With DFT-r2SCAN, we obtain for Co substituting for Si at the Σ9 (221)[1-10] symmetric tilt grain boundary in fluorite CoSi2 (silicon site, 2.3 Å from the GB plane, single antisite in a boundary cell of 1.27 nm²) (remark: not checked against measurements; a lower, rearranged form isn't counted; the antisite atom relaxes over 1 Å off that site) a segregation energy from a substitutional site in bulk CoSi2 (negative if bound) of 0.02 eV.